EuTiO3Cl, film, in (100) orientation,, t ≈ 9 Å, outermost O atoms replaced with S by DFT-HSE06 => computed VBM–CBM gap 1.64 eV
Pd4NiPt4 [I4/mmm] by DFT-HSE06 => computed VBM–CBM gap 0.00 eV
NaBeP [P4/nmm] by DFT-HSE06 => computed VBM–CBM gap 2.22 eV
RhPt2Zn [I4/mmm], (100) surface, 5.8 Å film by DFT-r2SCAN => computed VBM–CBM gap 0.00 eV